Simulation summary

Compound  Space group  System  Method  Density of states N(E) averaged over approximately E$_{F}$ ± 0.2 eV [states/eV per atom]
La$_{2}$Sc intermetallic  R32  -  GGA-PBEsol  1.600
CaPtGa$_{2}$ intermetallic  Cmcm  (010)-oriented surface, 15.1 Å thick  rMS-RPBEl  0.528